Computed values

ωB97M-V//ωB97X-D3(BJ) predicts that the gas-phase dissociative ionization e⁻ + ZnEtCl → ZnEt + Cl⁺ + 2 e⁻ (remark: not checked against measurements) has a thermochemical threshold energy at 0 K of 17.65 eV.
B2GP-PLYP-D3(BJ)//ωB97X-D3(BJ) gives the gas-phase dipolar dissociation e⁻ + Si(CF₃)F₂ → SiF₂⁻ + CF₃⁺ + e⁻ (remark: not checked against measurements) a thermochemical threshold energy at 0 K of 10.20 eV.
ωB97M-V//ωB97X-D3(BJ) predicts that the electron-attachment-induced fragmentation of vapor-phase TeOF into TeF⁻ and neutral O (remark: not checked against measurements) has a thermochemical threshold energy at 0 K of 1.64 eV.
PBE0-D3(BJ)//ωB97X-D3(BJ) gives the gas-phase dissociative electron attachment e⁻ + ZrCl3(StBu) → ZrCl2(StBu)⁻ (rearranged) + Cl (remark: not checked against measurements; a ground state's spin is unsure) a thermochemical threshold energy at 0 K of 3.55 eV.
ωB97M-V//ωB97X-D3(BJ) predicts that the gas-phase dissociative ionization e⁻ + RuF6 → RuF5⁺ + F + 2 e⁻ (remark: not checked against measurements) has a thermochemical threshold energy at 0 K of 13.89 eV.
r2SCAN-D4//ωB97X-D3(BJ) gives the gas-phase dissociative electron attachment e⁻ + TiCp(NH2) → TiCp⁻ + NH2 (remark: not checked against measurements; a ground state's spin is unsure; an electronic state is unsure) a thermochemical threshold energy at 0 K of 3.78 eV.
ωB97M-V//ωB97X-D3(BJ) predicts that the electron-attachment-induced fragmentation of vapor-phase WCl₃Br₂ into WCl₃Br⁻ and neutral Br (remark: not checked against measurements; far from the other functionals) has a thermochemical threshold energy at 0 K of -0.45 eV.
CCSD(T)//ωB97X-D3(BJ) gives the gas-phase dissociative electron attachment e⁻ + SiCl(NHMe) → Si(NHMe) + Cl⁻ (remark: not checked against measurements) a thermochemical threshold energy at 0 K of 0.95 eV.
B2GP-PLYP-D3(BJ)//ωB97X-D3(BJ) gives the gas-phase ion-pair dissociation e⁻ + AlH₂(SH) → AlH(SH)⁺ + H⁻ + e⁻ (remark: not checked against measurements) a thermochemical threshold energy at 0 K of 10.06 eV.
B2GP-PLYP-D3(BJ)//ωB97X-D3(BJ) gives the gas-phase dissociative ionization e⁻ + TaF4(NHtBu) → TaF3(NHtBu)⁺ + F + 2 e⁻ (remark: not checked against measurements) a thermochemical threshold energy at 0 K of 12.37 eV.
ωB97M-V//ωB97X-D3(BJ) gives the dissociative (e,2e) reaction of gas-phase PdS leading to S⁺ and atomic Pd (remark: not checked against measurements) a thermochemical threshold energy at 0 K of 12.70 eV.
CCSD(T)//ωB97X-D3(BJ) gives the gas-phase dissociative electron attachment e⁻ + GaH3(NH3) → GaH2(NH3)⁻ (as loosely held pieces) + H (remark: not checked against measurements) a thermochemical threshold energy at 0 K of 2.84 eV.
ωB97M-V//ωB97X-D3(BJ) predicts that CF₃⁻ formation from CF₃CHFCF₃ by gas-phase DEA with loss of neutral CF₃CHF (parent molecule: 1,1,1,2,3,3,3-heptafluoropropane) (remark: not checked against measurements) has a thermochemical threshold energy at 0 K of 2.17 eV.
B2GP-PLYP-D3(BJ)//ωB97X-D3(BJ) gives the gas-phase dissociative ionization e⁻ + WO2Me2 → WO2Me⁺ + CH3 + 2 e⁻ (remark: not checked against measurements) a thermochemical threshold energy at 0 K of 11.95 eV.
B2GP-PLYP-D3(BJ)//ωB97X-D3(BJ) gives dissociative electron capture by gaseous SO₂F to give SO₂ + F⁻ (remark: not checked against measurements) a thermochemical threshold energy at 0 K of -1.63 eV.
r2SCAN-D4//ωB97X-D3(BJ) gives the gas-phase dissociative electron attachment e⁻ + BMe2(NH3) → BMe(NH3) + CH3⁻ (remark: not checked against measurements) a thermochemical threshold energy at 0 K of 3.91 eV.
r2SCAN-D4//ωB97X-D3(BJ) gives the gas-phase dissociative electron attachment e⁻ + MeOCH2CH2OMe → CH3OCH2CH2OCH2⁻ + H (parent molecule: 1,2-dimethoxyethane) (remark: not checked against measurements) a thermochemical threshold energy at 0 K of 3.93 eV.
PBE0-D3(BJ)//ωB97X-D3(BJ) gives electron-attachment-induced OH loss from gas-phase GeH(OH)₂ giving GeH(OH)⁻ (remark: not checked against measurements) a thermochemical threshold energy at 0 K of 2.12 eV.
r2SCAN-D4//ωB97X-D3(BJ) predicts that the gas-phase dissociative electron attachment e⁻ + LaCl2(NMe2) → LaCl2⁻ + NMe2 (remark: not checked against measurements) has a thermochemical threshold energy at 0 K of 2.29 eV.
r2SCAN-D4//ωB97X-D3(BJ) gives the electron-attachment-induced fragmentation of vapor-phase TaFCl into TaCl⁻ and neutral F (remark: not checked against measurements; includes a large, rough spin-orbit shift; a ground state's spin is unsure) a thermochemical threshold energy at 0 K of 5.72 eV.
ωB97M-V//ωB97X-D3(BJ) predicts that the gas-phase dissociative ionization e⁻ + Ir(Me-amd) → Ir⁺ + Me-amd + 2 e⁻ (Me-amd: N,N'-dimethylacetamidinato) (remark: not checked against measurements; includes a large, rough spin-orbit shift; a ground state's spin is unsure) has a thermochemical threshold energy at 0 K of 11.78 eV.
B2GP-PLYP-D3(BJ)//ωB97X-D3(BJ) gives the gas-phase dissociative electron attachment e⁻ + Ru(Me-amd)(CO)2 → Ru(CO)2⁻ + Me-amd (Me-amd: N,N'-dimethylacetamidinato) (remark: not checked against measurements) a thermochemical threshold energy at 0 K of 2.65 eV.
ωB97M-V//ωB97X-D3(BJ) predicts that the gas-phase dissociative electron attachment e⁻ + c-C6H12 → C6H11⁻ (SMILES [CH]1CCCCC1) + H (parent molecule: cyclohexane) (remark: not checked against measurements) has a thermochemical threshold energy at 0 K of 4.21 eV.
B2GP-PLYP-D3(BJ)//ωB97X-D3(BJ) predicts that the dissociative (e,2e) ionization of gas-phase Al(OH) to Al⁺ and neutral OH (remark: not checked against measurements) has a thermochemical threshold energy at 0 K of 11.46 eV.